First-principles data

ωB97M-V//ωB97X-D3(BJ) gives gaseous SrI (name: strontium monoiodide) (remark: the neutral has a lower form) a change in the cation's energy on relaxing from the neutral's geometry of 0.04 eV and a change in the anion's energy on relaxing from the neutral's geometry of -0.13 eV.

RPBE predicts that LiNbO₃ in R3c (LiNbO3-type structure, in compression along [10-10], other stresses relaxed) has a true compressive stress (at 0.8% compressive strain) of 1.04 GPa, a true compressive stress (at 2% compressive strain) of 2.83 GPa, a true compressive stress (at 4% compressive strain) of 6.31 GPa, a true compressive stress (at 6% compressive strain) of 10.2 GPa, a true compressive stress (at 8% compressive strain) of 14.4 GPa and a true compressive stress (at 10% compressive strain) of 18.9 GPa.

transition-state theory on optB88-vdW//r2SCAN+rVV10 predicts that the reaction nPrCOOH → C4H7O2* + H* (by C-H scission; nPrCOOH = butanoic acid) on clean Mo(110) surface (1.12 nm² cell, gas at 10 Pa) (remark: r2SCAN+rVV10 missed its lab check on sticking probabilities; assumes that the H is carried off; with estimated vibrations) has a log10 of the net rate per site in s⁻¹, ignoring competing reactions (150 °C) of 4.4, a log10 of the net rate per site in s⁻¹, ignoring competing reactions (250 °C) of 4.4, a log10 of the net rate per site in s⁻¹, ignoring competing reactions (350 °C) of 4.4 and a log10 of the net rate per site in s⁻¹, ignoring competing reactions (450 °C) of 4.3.

PBE0-D3(BJ)//ωB97X-D3(BJ) gives the gas-phase dissociative ionization e⁻ + TiOCl → TiCl⁺ + O + 2 e⁻ (remark: not checked against measurements) a thermochemical threshold energy at 0 K of 13.80 eV.